r2SCAN+rVV10 predicts that Ba1 Bi2 In1 (space group C2/c, #15) has a calculated band gap of 0.00 eV. r2SCAN+rVV10 gives Br4 Ca1 Cs1 Rb1 (space group I4mm, #107) a V/N of 39.2 Å^3/atom. r²SCAN gives Al1 Cu2 Pt1 Sc4 (space group R-3m, #166) (remark: metallic, and in good metals electrons carry most of the heat) a ratio of bulk to shear moduli (K/G) of 2.38, a longitudinal wave velocity of 5.08 km/s, a speed of sound (transverse waves) of 2.64 km/s, a mean sound speed of 2.95 km/s, a characteristic Debye temperature Θ of 336 K and a glass limit of κ$_{lat}$ of 0.84 W/m·K. r²SCAN gives PbTeF6 (space group P21/c) a second-order elastic constant C$_{11}$ of 50.2 GPa, a second-order elastic constant C$_{12}$ of 15.5 GPa, a second-order elastic constant C$_{13}$ of 16.8 GPa, a second-order elastic constant C$_{22}$ of 41.9 GPa, a second-order elastic constant C$_{23}$ of 14.9 GPa and a second-order elastic constant C$_{33}$ of 44.9 GPa.